We ran TPSS on Sn3PbSe4 (Pm-3m, cubic) and found that its ΔHf is -0.51 eV atom⁻¹.